With rev-vdW-DF2//r2SCAN+rVV10, we obtain for the reaction [C5H4N]* + MoCl5 → Cl* + [C5H4N]MoCl4* at a full inhibitor layer of pyridine (bound by pyridine → C5H4N* + ½ H2; 4.2 per nm²) on bare Pt(111) (1.67 nm² cell) (remark: not checked against measurements; from a constrained structure, not a true saddle) an E_TS relative to the separated reactants of -0.16 eV. Calculations on the reaction CoCp2 → Co(C5H5)* + C5H5* (CoCp2 = bis(cyclopentadienyl)cobalt) at a full inhibitor layer of butanethiol (bound by BuSH → C4H9S* + ½ H2; 5.7 per nm²) on bare ruthenium(0001) (1.57 nm² cell) with r2SCAN+rVV10 (remark: not checked against measurements; from a constrained structure, not a true saddle; the inhibitors move aside, over an unknown barrier) yield an E_TS relative to the separated reactants of 4.19 eV, an energy barrier with respect to the adsorbed state of 4.72 eV and an E_TS(inhibited) − E_TS(uninhibited), each at its best site of 5.74 eV. Calculations on the reaction [C2H5O]* + Hf(NMe2)4 → NMe2* + [C2H5O]Hf(NMe2)3 (Hf(NMe2)4 = tetrakis(dimethylamido)hafnium) at a full inhibitor layer of ethanol (bound by EtOH + OH* → C2H5O* + H2O; 5.7 per nm²) on wurtzite-structure (B4) CoO(0001) with 5.7 bridging OH per nm², standing in for the native oxide of cobalt (1.40 nm² cell) with rev-vdW-DF2//r2SCAN+rVV10 (remark: not checked against measurements; an unconfirmed saddle; this method nearly closes the oxide's gap) yield an E_TS relative to the separated reactants of 1.60 eV and an energy barrier with respect to the adsorbed state of 2.18 eV. Calculations on the reaction [C8H17O3P]H* + MoO2Cl2 → [C8H17O3P]MoOCl2(OH)* at a full inhibitor layer of octylphosphonic acid (bound by OctPO3H2 → PC8H18O3* + ½ H2; 5.0 per nm²) on clean TiN (100) facet (1.78 nm² cell) with r2SCAN+rVV10 (remark: not checked against measurements; the top may be a constrained point on the way into the layer; the top may be too high) yield an E_TS relative to the separated reactants of -0.38 eV. Calculations on the reaction [C4H11O3Si]H* + MoO2Cl2 → [C4H11O3Si]MoO2Cl* + HCl at a full inhibitor layer of butyltrihydroxysilane (bound by Si(nBu)(OH)3 → SiC4H11O3* + ½ H2; 5.2 per nm²) on bare molybdenum(110) (1.54 nm² cell) with optB88-vdW//r2SCAN+rVV10 (remark: not checked against measurements; from a constrained structure, not a true saddle; the reference layer relaxed to a lower form; the top may be a constrained point on the way into the layer) yield an E_TS relative to the separated reactants of 0.53 eV. With HSE06-D3(BJ)//r2SCAN+rVV10, we obtain for the reaction O-H* + Ru(tmm)(CO)3 → O-Ru(CO)3(tmm·H)* (Ru(tmm)(CO)3 = tricarbonyl(trimethylenemethane)ruthenium) at a full inhibitor layer of (dimethylamino)trimethylsilane (bound by SiMe3(NMe2) + H* → SiC3H9* + C2H7N; 3.4 per nm²), less one molecule per cell, on (2×1)-reconstructed Si(100) with each dimer capped by one OH and one H (OH groups all on the same side of the row) (1.18 nm² cell) (remark: not checked against measurements) an E_TS relative to the separated reactants of 0.95 eV, an energy barrier with respect to the adsorbed state of 1.74 eV, an E_TS(inhibited) − E_TS(uninhibited), each at its best site of 0.46 eV and a ΔE_rxn (separated reactants → adsorbed products) of 0.17 eV. Calculations on the reaction [C4H9S]* + SiH(NMe2)3 → NMe2* + [C4H9S]SiH(NMe2)2 (SiH(NMe2)3 = tris(dimethylamino)silane) at a full inhibitor layer of butanethiol (bound by BuSH → C4H9S* + ½ H2; 6.1 per nm²) on bare copper(111) (1.48 nm² cell) with optB88-vdW//r2SCAN+rVV10 (remark: not checked against measurements; a surface atom is drawn up, over an unknown barrier; an inhibitor lifts off the surface, over an unknown barrier; from a constrained structure, not a true saddle) yield an E_TS relative to the separated reactants of 4.06 eV and an energy barrier with respect to the adsorbed state of 4.71 eV. Calculations on the reaction O-H* + SiHCl3 → O-SiHCl2* + HCl on amorphous Al2O3 surface with an OH density of 7.2 nm⁻² (1.11 nm² cell) with ωB97M-V//r2SCAN+rVV10 (remark: r2SCAN+rVV10 missed its lab check on barriers; a lower path may exist; an adduct forms first, over the path's highest saddle; one patch of a glass that a learned potential made; other bonds change too; the slab has a lower form) yield a transition-state energy (relative to the separated reactants, after an earlier step) of -0.97 eV. Calculations on the reaction Hf(MeCp)2Me(OMe) → Hf(MeCp)2Me* + OMe* (Hf(MeCp)2Me(OMe) = methoxo(methyl)bis(methylcyclopentadienyl)hafnium) on bare C54-TiSi2(001) (1.57 nm² cell) with r2SCAN+rVV10 (remark: this method missed its lab check on barriers; the saddle may be that of another motion; the slab has a lower form) yield an E_TS relative to the separated reactants of -1.58 eV and a greatest barrier out of a local minimum on the reaction path of 0.83 eV. Calculations on the reaction MoCl5 → MoCl4* + Cl* at a full inhibitor layer of acetic acid (bound by AcOH + OH* → C2H3O2* + H2O; 4.1 per nm²), less one molecule per cell, on amorphous MoO3, OH coverage 4.1 nm⁻² (native MoOx model) (1.46 nm² cell) with r2SCAN+rVV10 (remark: not checked against measurements; a structure isn't fully relaxed; from a constrained structure, not a true saddle; may be too low, as electrons probably enter the slab's coarsely sampled conduction band; one patch of a glass that a learned potential made; the reference layer relaxed to a lower form) yield an E_TS relative to the separated reactants of -0.72 eV and an E_TS(inhibited) − E_TS(uninhibited), each at its best site of 0.06 eV. Calculations on the reaction Mo(NtBu)2(NMe2)2 → Mo(NtBu)2(NMe2)* + NMe2* (Mo(NtBu)2(NMe2)2 = bis(tert-butylimido)bis(dimethylamido)molybdenum) at a full inhibitor layer of butanethiol (bound by BuSH → C4H9S* + ½ H2; 6.1 per nm²) on bare W(110) (1.48 nm² cell) with optB88-vdW//r2SCAN+rVV10 (remark: not checked against measurements; a surface atom is drawn up, over an unknown barrier; from a constrained structure, not a true saddle) yield an E_TS relative to the separated reactants of 8.43 eV, an energy barrier with respect to the adsorbed state of 9.25 eV and an E_TS(inhibited) − E_TS(uninhibited), each at its best site of 13.23 eV. Calculations on the reaction [C2H5O]* + MoCl5 → Cl* + [C2H5O]MoCl4 at a full inhibitor layer of ethanol (bound by EtOH + OH* → C2H5O* + H2O; 4.5 per nm²) on monoclinic ZrO2(-111), hydroxylated (4.5 bridging OH per nm²) (1.33 nm² cell) with optB88-vdW//r2SCAN+rVV10 (remark: not checked against measurements; from a constrained structure, not a true saddle; the top may be a constrained point on the way into the layer) yield an E_TS relative to the separated reactants of -0.60 eV. Calculations on the reaction O-H* + MoCl5 → O-MoCl4* + HCl at a full inhibitor layer of (dimethylamino)trimethylsilane (bound by SiMe3(NMe2) + H* → SiC3H9* + C2H7N; 2.3 per nm²) on rutile SnO2(110) terminated by 4.7 terminal and 4.7 bridging OH groups per nm² (1.29 nm² cell) with r2SCAN+rVV10 (remark: not checked against measurements; a higher saddle may lie on the way; from a constrained structure, not a true saddle; sensitive to the slab's thickness) yield an E_TS relative to the separated reactants of 1.46 eV, an energy barrier with respect to the adsorbed state of 1.86 eV and an E_TS(inhibited) − E_TS(uninhibited), each at its best site of 2.65 eV. Calculations on the reaction Hf(NMe2)4 → HfC8H24N4(H)* (in which the surface's O-H bond parts, with what it took from the surface in brackets; Hf(NMe2)4 = tetrakis(dimethylamido)hafnium) at a full inhibitor layer of isopropanol (bound by iPrOH + OH* → C3H7O* + H2O; 5.0 per nm²) on amorphous HfO2 surface with an OH density of 6.7 nm⁻² (1.19 nm² cell) with r2SCAN+rVV10 (remark: not checked against measurements; one patch of a glass that a learned potential made) yield an E_TS relative to the separated reactants of 1.31 eV and an energy barrier with respect to the adsorbed state of 2.04 eV. Calculations on the reaction MoOCl4 → MoCl4* + O* on Si0.5Ge0.5(100)-(2×1) with the dangling bond of each dimer atom saturated by one H (1.22 nm² cell) with HSE06-D3(BJ)//r2SCAN+rVV10 (remark: r2SCAN+rVV10 missed its lab check on barriers; a higher saddle may lie on the way; one random arrangement of the alloy; other bonds change too) yield an E_TS relative to the separated reactants of -0.20 eV. Calculations on the reaction O-H* + Ir(MeCp)(chd) → O-Ir(chd)* + MeCpH (Ir(MeCp)(chd) = (1,3-cyclohexadiene)(methylcyclopentadienyl)iridium) at a full inhibitor layer of (dimethylamino)trimethylsilane (bound by SiMe3(NMe2) + H* → SiC3H9* + C2H7N; 0.7 per nm²) on methyl-terminated amorphous SiO2 with residual OH (2.8 Si-CH3 and 1.4 OH per nm²), a model of SiOCH (1.45 nm² cell) with ωB97M-V//r2SCAN+rVV10 (remark: not checked against measurements; one patch of a glass that a learned potential made; the slab may have a lower form) yield an E_TS relative to the separated reactants of 1.43 eV, an energy barrier with respect to the adsorbed state of 2.19 eV, an E_TS(inhibited) − E_TS(uninhibited), each at its best site of 0.41 eV, a ΔE_rxn (separated reactants → adsorbed products) of 0.64 eV and an overall reaction energy, separated reactants to separated products of 1.85 eV.